Simulation summary

Q: What does ωB97X-D3(BJ) give for the reactant complex of the gas-phase ligand exchange SnH3(CH3) + AlH3 → SnH4 + AlH2(CH3) (singlet)?
A: The r(Sn–C) of the scissile bond is 2.11 Å, the Mayer bond order for the tin–carbon bond that undergoes cleavage in the reaction is 1.08, the r(Al–H) of the scissile bond is 1.60 Å, the Mayer bond order for the aluminum–hydrogen bond that undergoes cleavage in the reaction is 0.89, the r_Sn–H (bond formed during the reaction) is 2.91 Å and the Mayer bond order of the Sn–H bond formed in the reaction is 0.05.